Compound, Symmetry, System, Functional, Result
Y2CoNiO6, P4mm, -, PBEsol, net spin moment 0.0 μ_B/atom
Nd2AlGaO6, R-3, -1.5% biaxial strain in the (0001) plane, PBEsol, calculated band gap 0.3 eV